DFT results

Q: What does harmonic transition-state theory on optB88-vdW//rev-vdW-DF2 give for the splitting of CH₂OH* into CH₂* and OH* on the Ni₂Al₃(101̄1) surface with aluminum as the outermost layer (remark: the same calculation in rev-vdW-DF2 missed its lab check on barriers)?
A: The log10 of the forward rate constant in s⁻¹ (200 °C) is 9.1, the log10 of the forward rate constant in s⁻¹ (300 °C) is 9.9, the log10 of the forward rate constant in s⁻¹ (400 °C) is 10.5 and the log10 of the backward rate constant in s⁻¹ (300 °C, per site at unit coverages) is -6.9.

Task: estimate the ωB97M-V/SMD//B3LYP-D4 result for the second transition state for Zr–O bond cleavage in Zr(OH)₃-OZr(OH)₃ (ZrO₂ cluster model) by H₃PO₄ in aqueous solution (1 further explicit water, etchant at 1 mol/L, a path on which the metal first binds the new group; at this point: H transfer).
Answer: Zr-O Wiberg bond order (bond to the leaving group) 0.48, intrinsic atomic orbital charge on the central Zr 1.73 e and intrinsic atomic orbital charge on the leaving O -0.83 e

Q: What does r²SCAN+rVV10 give for the band of the symmetric Co-Cl stretch of Cl bonded to three Co (mixed with the motion of the slab's own bonds; one mode per cell) at the reacting site after the step HfCl4 → HfCl3* + Cl* on uncovered (0001) face of cobalt (0.8 nm² surface cell) (remark: such values missed their lab check in r2SCAN+rVV10; the product may have lower forms)?
A: The harmonic wavenumber is 311 cm-1.

Q: What does HSE06 on r²SCAN geometries give for an O atom (bonded to 2 In and 1 Ga; 3.49 Å from the defect) at an O vacancy with one H 2.6 Å away (charge -1; as H on metal; the missing O was bonded to 2 In and 1 Ga; the metals nearest to the vacant site are In at 1.4 Å, In at 1.9 Å, Ga at 2.2 Å, In at 3.4 Å and In at 3.4 Å) in amorphous In-Ga mixed oxide with a molar In-to-Ga ratio of 2:1 (remark: such values missed their lab check; a learned potential made the glass; metals trap two of the electrons, and in HSE06 such forms are almost never as stable as charge +1)?
A: The quadrupole coupling C_Q of ¹⁷O is 6.13 MHz.